adatom-reconstructed clean Ge(111)-2×2, reaction P(SiH3)3(g) → P(SiH3)2* + SiH3* (dissociative adsorption; P(SiH3)2 goes to the Ge adatom and SiH3 to the Ge rest atom) at an adatom and the nearest rest atom (bare Ge and bare Ge), surface supercell of 1.66 nm²
functional: transition-state theory on r²SCAN+rVV10
remark: this method missed its lab check on barriers
log₁₀ of the first-order rate constant for reaction from the adsorbed state, in s⁻¹, at 300 °C: 9.6
log₁₀ of the first-order rate constant for reaction from the adsorbed state, in s⁻¹, at 400 °C: 10.0
log₁₀ of the first-order rate constant for reaction from the adsorbed state, in s⁻¹, at 500 °C: 10.2

α-cristobalite SiO2(101) with 4.9 single silanols per nm², reaction Zn-O-H* + SiH3(NiPr2) → Zn-O-SiH3* + HNiPr2 (next cycle's ligand exchange; following O-H* + ZnMe2 → O-ZnMe* + CH4 and then O-ZnMe* + H2O → O-Zn(OH)* + CH4; the grafted Zn is bonded to one O and one OH of the surface), 1.63 nm² cell
functional: transition-state theory on rev-vdW-DF2//r²SCAN+rVV10
remark: r2SCAN+rVV10 missed its lab check on barriers; a barrierless path may exist; a lower path may exist; the reference surface relaxed to a lower form
log10 of the first-order rate constant in s⁻¹ for barrier crossing from the adsorbed state at 100 °C: 5.7
log10 of the first-order rate constant in s⁻¹ for barrier crossing from the adsorbed state at 200 °C: 7.1
log10 of the first-order rate constant in s⁻¹ for barrier crossing from the adsorbed state at 300 °C: 8.0
log10 of the first-order rate constant in s⁻¹ for barrier crossing from the adsorbed state at 400 °C: 8.7

Si0.5Ge0.5(100) 2×1 with a single Cl bonded to each dimer atom, etch step (*Si)SiCl3 + Cl(g) → *Si• + SiCl4(g) (Cl• breaking the last Si-Si back bond; once the site has reacted with 2 Cl2), starting bonds around one Si of the site, in Å: r(Si–Cl) = 2.05, 2.06 and 2.06, r(Si–Si) = 2.46, lateral cell area 1.22 nm²
functional: transition-state theory on HSE06-D3(BJ)//r²SCAN+rVV10 with a ωB97M-V cluster correction
remark: r2SCAN+rVV10 missed its lab check on barriers; includes the strain of a crowded layer; one random arrangement of the alloy; semilocal DFT tends to lower or remove radicals' barriers
log10 of the first-order rate constant in s⁻¹ for reaction of the adsorbed reactant at 25 °C: 1.2
log10 of the first-order rate constant in s⁻¹ for reaction of the adsorbed reactant at 250 °C: 6.0
log10 of the first-order rate constant in s⁻¹ for reaction of the adsorbed reactant at 600 °C: 8.5

InN(0001)-(2×2):H with N adatoms, reaction B(C2H5)3(g) + H* → B(C2H5)2* + C2H6(g) (exchange with a surface group; the molecule's C atom bonds to the surface group's H atom, and the rest of the molecule stays on the surface) at a surface N adatom, surface supercell of 1.30 nm²
functional: transition-state theory on rev-vdW-DF2//r²SCAN+rVV10
remark: not checked against measurements
log₁₀ of the first-order rate constant for reaction from the adsorbed state, in s⁻¹, at 400 °C: 0.6
log₁₀ of the first-order rate constant for reaction from the adsorbed state, in s⁻¹, at 550 °C: 2.9
log₁₀ of the first-order rate constant for reaction from the adsorbed state, in s⁻¹, at 700 °C: 4.5

a-Si3N4 surface at coverages of 4.3 nm⁻² for NH2 and 4.3 nm⁻² for NH, etch step (*N)SiF3 + HF(g) + H2O(g) → *NH + H2O(g) + SiF4(g) (HF breaking the last Si-N back bond, with H2O as the proton's relay; once the site has reacted with 2 HF), surface Si with pre-reaction bonds to F of 1.58, 1.58 and 1.58 Å and to N of 1.67 Å, of which the 1.67 Å one breaks, lateral cell area 1.16 nm²
functional: transition-state theory on RPBE//r²SCAN+rVV10
remark: r2SCAN+rVV10 missed its lab check on barriers; a proton is already shared or passed in the adsorbed state; its edge-sharing tetrahedra may be unusually reactive; one patch of a glass that a learned potential made; one site of one small amorphous model; the surface is metastable, as it has a lower form
base-10 logarithm of the first-order rate constant in s⁻¹ for reaction of the adsorbed reactant at 25 °C: -16.8
base-10 logarithm of the first-order rate constant in s⁻¹ for reaction of the adsorbed reactant at 250 °C: -4.7
base-10 logarithm of the first-order rate constant in s⁻¹ for reaction of the adsorbed reactant at 600 °C: 1.8

clean cobalt (0001) surface, reaction NH3 → NH2* + H* (dissociative adsorption), surface supercell of 0.84 nm²
functional: transition-state theory on rev-vdW-DF2//r²SCAN+rVV10
remark: r2SCAN+rVV10 missed its lab check on barriers
log₁₀ of the first-order rate constant for reaction from the adsorbed state, in s⁻¹, at 400 °C: 5.0

Si(111), with one OH on each top Si atom, reaction O-H* + InMe3 → O-InMe2* + CH4 (first ligand exchange), 1.15 nm² cell
functional: transition-state theory on rev-vdW-DF2//r²SCAN+rVV10
remark: r2SCAN+rVV10 missed its lab check on barriers
log10 of the first-order rate constant in s⁻¹ for barrier crossing from the adsorbed state at 300 °C: 8.2
log10 of the first-order rate constant in s⁻¹ for barrier crossing from the adsorbed state at 400 °C: 8.8

clean GaAs(110), reaction AsH2C(CH3)3(g) → AsHC(CH3)3* + H* (dissociative adsorption; AsHC(CH3)3 goes to the Ga atom and H to the As atom) at two bonded surface atoms (bare Ga and bare As), 1.35 nm² cell
functional: transition-state theory on rev-vdW-DF2//r²SCAN+rVV10
remark: r2SCAN+rVV10 missed its lab check on barriers
log₁₀ of the first-order rate constant for reaction from the adsorbed state, in s⁻¹, at 400 °C: 4.8
log₁₀ of the first-order rate constant for reaction from the adsorbed state, in s⁻¹, at 550 °C: 6.3
log₁₀ of the first-order rate constant for reaction from the adsorbed state, in s⁻¹, at 700 °C: 7.3

hydroxylated α-phase Al2O3(0001) at 5.1 terminal plus 5.1 bridging OH per nm², reaction O-H* + Si2Cl6 → O-Si(SiCl3)Cl2* + HCl (first ligand exchange; SiCl3 = trichlorosilyl), simulation cell of area 1.37 nm²
functional: transition-state theory on HSE06-D3(BJ)//r²SCAN+rVV10
remark: r2SCAN+rVV10 missed its lab check on barriers; a higher saddle may lie on the way
log10 of the first-order rate constant in s⁻¹ for barrier crossing from the adsorbed state at 400 °C: 10.6

clean aluminum (111) surface, reaction C5H5* + H* → CpH (ligand's removal by adsorbed hydrogen; following CpH → C5H5* + H*), surface supercell of 1.10 nm²
functional: transition-state theory on r²SCAN+rVV10
remark: not checked against measurements
log10(k/s⁻¹) at 100 °C: 3.3
log10(k/s⁻¹) at 200 °C: 5.2
log10(k/s⁻¹) at 300 °C: 6.5
log10(k/s⁻¹) at 400 °C: 7.4

RuAl(110) with a terrace F coverage of 1.0 nm⁻², etch step *RuF3 + *F → RuF4(g) (the Ru is an adatom, and takes F from the terrace), cell area 1.00 nm²
functional: transition-state theory on rev-vdW-DF2//r²SCAN+rVV10
remark: not checked against measurements; a higher saddle may lie on the way; its electronic state is in doubt; r2SCAN+rVV10's magnetism here may be an artefact; the products lie above the transition state
log10(k/s⁻¹) for barrier crossing at 25 °C: -6.2
log10(k/s⁻¹) for barrier crossing at 250 °C: 2.0
log10(k/s⁻¹) for barrier crossing at 600 °C: 6.4

TiN(111) where the next N layer is entirely NH, reaction N-H* + AlCl3 → N-AlCl2* + HCl (first ligand exchange), surface supercell of 0.93 nm²
functional: transition-state theory on rev-vdW-DF2//r²SCAN+rVV10
remark: r2SCAN+rVV10 missed its lab check on barriers; the products lie above the transition state
log₁₀ of the first-order rate constant for reaction from the adsorbed state, in s⁻¹, at 100 °C: 2.5
log₁₀ of the first-order rate constant for reaction from the adsorbed state, in s⁻¹, at 200 °C: 4.6
log₁₀ of the first-order rate constant for reaction from the adsorbed state, in s⁻¹, at 300 °C: 6.0
log₁₀ of the first-order rate constant for reaction from the adsorbed state, in s⁻¹, at 400 °C: 7.0

hydroxylated monoclinic HfO2(-111) with 2.3 terminal and 2.3 bridging OH/nm², reaction O-H* + Fe(iPr-amd)2 → O-Fe(iPr-amd)* + HiPr-amd (first ligand exchange; iPr-amd = N,N'-diisopropylacetamidinato), surface supercell of 1.31 nm²
functional: transition-state theory on HSE06-D3(BJ)//r²SCAN+rVV10
remark: r2SCAN+rVV10 missed its lab check on barriers; crowded by its periodic images; the products lie above the transition state
log₁₀ of the first-order rate constant for reaction from the adsorbed state, in s⁻¹, at 100 °C: 7.2
log₁₀ of the first-order rate constant for reaction from the adsorbed state, in s⁻¹, at 200 °C: 8.4
log₁₀ of the first-order rate constant for reaction from the adsorbed state, in s⁻¹, at 300 °C: 9.3
log₁₀ of the first-order rate constant for reaction from the adsorbed state, in s⁻¹, at 400 °C: 9.8

otherwise H-covered 3C-SiC(001)-2×1, reaction C2H5* → H* + C2H4(g) (β-hydride elimination; the group's β H atom goes to the Si atom that bore the alkyl) at the two atoms of one dimer (Si-C2H5 and Si-H), surface supercell of 1.52 nm²
functional: transition-state theory on rev-vdW-DF2//r²SCAN+rVV10
remark: not checked against measurements; a lower path may exist; other bonds change too
log10(k/s⁻¹) at 1100 °C: 0.7
log10(k/s⁻¹) at 1350 °C: 2.7
log10(k/s⁻¹) at 1600 °C: 4.1

ScF3(100) at its sixfold site, ligand transfer F* + BCl3 → Cl* + BFCl2, which hands Cl to a top Sc atom (originally bonded to 6 F), 1.62 nm² cell
functional: transition-state theory on ωB97M-V//r²SCAN+rVV10
remark: r2SCAN+rVV10 missed its lab check on barriers; the products lie above the transition state
log10 of the first-order rate constant in s⁻¹ for reaction of the adsorbed reactant at 150 °C: 9.6
log10 of the first-order rate constant in s⁻¹ for reaction of the adsorbed reactant at 250 °C: 10.2
log10 of the first-order rate constant in s⁻¹ for reaction of the adsorbed reactant at 350 °C: 10.7

bare rutile TiO2(110), reaction H2S → SH* + H* (dissociative adsorption), 1.15 nm² cell
functional: transition-state theory on r²SCAN+rVV10
remark: this method missed its lab check on barriers; sensitive to the slab's thickness
log₁₀ of the first-order rate constant for reaction from the adsorbed state, in s⁻¹, at 100 °C: 11.4
log₁₀ of the first-order rate constant for reaction from the adsorbed state, in s⁻¹, at 200 °C: 11.6
log₁₀ of the first-order rate constant for reaction from the adsorbed state, in s⁻¹, at 300 °C: 11.6
log₁₀ of the first-order rate constant for reaction from the adsorbed state, in s⁻¹, at 400 °C: 11.7

clean gold (111) surface, reaction WF6 → WF5* + F* (dissociative adsorption), surface supercell of 1.16 nm²
functional: transition-state theory on r²SCAN+rVV10
remark: this method missed its lab check on barriers
log₁₀ of the first-order rate constant for reaction from the adsorbed state, in s⁻¹, at 300 °C: -5.1
log₁₀ of the first-order rate constant for reaction from the adsorbed state, in s⁻¹, at 400 °C: -2.5

bare MgO(100) surface, ligand transfer O* + SOBr2 → O-SOBr* + Br*, which hands Br to a top Mg atom (originally bonded to 5 O), cell area 1.41 nm²
functional: transition-state theory on HSE06-D3(BJ)//r²SCAN+rVV10
remark: not checked against measurements; the ligand ends on another atom
log10 of the first-order rate constant in s⁻¹ for reaction of the adsorbed reactant at 150 °C: 5.8
log10 of the first-order rate constant in s⁻¹ for reaction of the adsorbed reactant at 250 °C: 7.1
log10 of the first-order rate constant in s⁻¹ for reaction of the adsorbed reactant at 350 °C: 8.0

clean (110) GaP, reaction GaCl3(g) → GaCl2* + Cl* (dissociative adsorption; GaCl2 goes to the P atom and Cl to the Ga atom) at two bonded surface atoms (bare Ga and bare P), simulation cell of area 1.25 nm²
functional: transition-state theory on r²SCAN+rVV10
remark: this method missed its lab check on barriers
log10 of the first-order rate constant in s⁻¹ for barrier crossing from the adsorbed state at 400 °C: 6.8
log10 of the first-order rate constant in s⁻¹ for barrier crossing from the adsorbed state at 550 °C: 8.0
log10 of the first-order rate constant in s⁻¹ for barrier crossing from the adsorbed state at 700 °C: 8.8